DFT results

Formula; Space group; Case; Functional; Remark; Electron affinity [eV]
Sr6HfO8; Fm-3m; (210) surface, ending in O over 2 Sr (out of Sr4O2) and O, from the bulk band edges; HSE06 hybrid DFT; -; -0.36
lanthanum sulfate (La₂(SO₄)₃); C2/c; (100) surface, half a plane of O termination above S, from the bulk band edges; r2SCAN meta-GGA; -; 4.24
BaP4Te2; Pnma; (100) surface, ending in Te over Ba, from the bulk band edges; HSE06 hybrid DFT; -; 3.32
Hg2SnSe4; I-4; (001) surface, ending in half a plane of Hg over 2 Se, from the bulk band edges; r2SCAN+rVV10; -; 5.10
intermetallic Rb₃AuPb₄ (110); Pmmn; half a plane of Rb termination above Rb and Pb, from the bulk band edges; HSE06 hybrid DFT; -; 1.80
silver copper zirconium telluride AgCuZrTe₃; C2/m; (401̄) surface, Te termination above Cu and Te, from the bulk band edges; HSE06 hybrid DFT; -; 4.37
iron diboride (FeB₂); Pnma; (010) surface, B termination above Fe, from the bulk band edges; HSE06 hybrid DFT; -; 4.90
Li3TaO4; Pmn21; (110) surface, ending in Li over O and Li, from the bulk band edges; r2SCAN meta-GGA; -; 0.73
BiRuSbO₆ (101̄0); P3̄1c; half a plane of Bi₂O₄ termination above RuSb, from the bulk band edges; r2SCAN meta-GGA; -; 4.69
magnesium zirconium nitride MgZrN₂; I4₁/amd; (001) surface, N termination above MgZr, from the bulk band edges; r2SCAN meta-GGA; -; 3.36
barium nickel oxide Ba₆Ni₅O₁₅; R32; (112̄0) surface, 2 Ba termination above BaO₂, from the bulk band edges; r2SCAN+U; -; 1.79
Cd₂Sn₂SbP₃ (001); C2; half a plane of Sb termination above Cd, from the bulk band edges; HSE06 hybrid DFT; -; 3.91
LiGaSiO₄ (010); Pna2₁; Li (out of LiGa) termination above O, SiO₂, O, Ga (out of LiGa) and LiGa, from the bulk band edges; HSE06 hybrid DFT; -; 2.38
intermetallic SrCa₃Sn₂ (010); Pmc2₁; Ca termination above Sn, from the bulk band edges; HSE06 hybrid DFT; -; 2.36
La3AlVS7; P63; (10-10) surface, ending in S over S and La, from the bulk band edges; r2SCAN meta-GGA; -; 3.24
Ba₃MgGeN₄ (011); Pnna; Ba termination above MgN₂, from the bulk band edges; r2SCAN meta-GGA; -; 0.49
Y11Nb3O24; P1; (-112) surface, ending in O over 3 O, from the bulk band edges; HSE06 hybrid DFT; -; 2.37
barium calcium copper oxide BaCaCuO₃; C2/m; (001) surface, Ba termination above O, from the bulk band edges; HSE06 hybrid DFT; The ionisation energy lies outside the usual range, so it may be wrong; -0.38
half-Heusler YPdSb (111); -; half a plane of Y termination above Sb, from the bulk band edges; r2SCAN meta-GGA; -; 1.79
magnesium gallium fluoride MgGaF₅; C222₁; (001) surface, half a plane of F termination above F, from the bulk band edges; r2SCAN meta-GGA; -; 4.00
AgCuHgSiS4; I-4; (001) surface, ending in Ag (out of AgCu) over 2 S, from the bulk band edges; HSE06 hybrid DFT; -; 4.00
C₁₈H₁₀N₄O₄Zn (011̄); P1̄; H (out of OH) termination above H (out of ZnCH), C, C, H, half a plane of C, N, ZnC (out of ZnCH), C, O (out of OH) and N, from the bulk band edges; HSE06 hybrid DFT; -; 2.86
Zn2MoO4(TeO3); P21; (101) surface, ending in Zn over O, from the bulk band edges; r2SCAN meta-GGA; -; 3.51
PtP₂O₆ (101); Pmna; half a plane of O termination above O and P, from the bulk band edges; HSE06 hybrid DFT; -; 4.53